ordered Zr₀.₂₅Ti₀.₇₅O₂ [#156]; SevenNet-l3i5 (machine-learned potential); ΔE_f: -3.04 eV/atom
B2 ruthenium monoaluminide, -1.2% uniaxial strain along [110]; PET-MAD-S 1.6 (machine-learned potential); strain energy E_s: 1.820 meV per atom; stress along the uniaxial loading direction (positive for tension): -3.595 GPa